Computed values

formula, functional, result
"HfN-gated stack (high-k: 2.4 nm HfO2, IL: 0.5 nm SiO2) with the O plane co-doped with 2 C and 1 N", GGA-PBE, work of separation 8.34 J/m²
"TaC on 1.8 nm HfO2 and 0.5 nm SiO2, cap plane with 1 Sr, oxygen plane with 1 N", GGA-PBEsol, work of separation 6.48 J/m²
"TiC/HfO2 (2.1 nm)/SiO2 (0.5 nm) gate stack with 3 vacancies in the oxygen plane, 4 vacancies in the contact plane and 4 N in the second plane", GGA-PBEsol, work of separation 10.5 J/m²
Zr3Si5 on silicon doped at 2.5 × 10²⁰ cm⁻³ with boron occupying 1/3 of the sites in plane 1, GGA-PBE, work of separation 2.09 J/m²
type-A NiSi2 on silicon doped at 3 × 10²⁰ cm⁻³ with platinum first at the interface and antimony occupying 1/3 of the sites in plane 0, GGA-PBEsol, work of separation 2.39 J/m²; Fermi level's depth in the slab's own bands 0.00 eV
"TiN/1.9 nm HfO2/0.7 nm SiO2 (O plane: 3 N, contact plane: 2 Al + 2 Ga, 2nd plane: 1 O)", GGA-PBEsol, work of separation 5.79 J/m²
"ZrN/1.8 nm HfO2/0.7 nm SiO2 (cap plane: 1 Zr, O-plane vacancies: 3, contact-plane vacancies: 4, 2nd plane: 1 C)", PBEsol rigid separation, work of separation 8.75 J/m²
type-B CoSi2 on silicon doped at 3 × 10²⁰ cm⁻³ with boron occupying 1/3 of the sites in plane 0, GGA-PBEsol, work of separation 3.22 J/m²; Fermi level's depth in the slab's own bands 0.00 eV